{"formula": "amorphous S-Ge-As (30 at.% Ge and 27 at.% As, balance S)", "xc": "DFT-HSE06", "remark": "a learned potential made the glass", "calculated gap without tail states [eV]": 2.24}
{"formula": "amorphous Te-Ge-As-Se (30 at.% Ge, 27 at.% As and 7.7 at.% Se, balance Te)", "xc": "DFT-HSE06", "remark": "a learned potential made the glass", "calculated gap without tail states [eV]": 1.42}